DFT results

When a complex of a S atom occupying an O lattice site and a Zr atom occupying a Hf lattice site in monoclinic hafnium(IV) oxide (charge -1, spin 1/2, on the O site with 3 Hf at a mean 2.08 Å, about C1 symmetry, nucleus: Hf with 6 O at 2.04 to 2.34 Å and 1 S at 2.37 Å, 4.47 Å from the atom with the most spin) is calculated with HSE06 (remark: hardly checked against measurements for such a metal; the isotropic part lacks core polarization), the ¹⁷⁷Hf Fermi contact hyperfine interaction is 8.11 MHz and the ¹⁷⁷Hf anisotropic hyperfine parameter b (A∥ = a + 2b) is 0.44 MHz.